Within rev-vdW-DF2, an ordered monolayer of the alkyne C6H10 (Si-H* + R-C≡CH → Si-CH=CHR*, R = butyl) on (111)-oriented silicon passivated with one hydrogen atom on each topmost atom (3.13 molecules per nm², 2 per cell) (remark: this kind of calculation missed its lab check; such tilts were far too large) is found to have an average chain tilt angle with respect to the surface normal of 77.5 deg.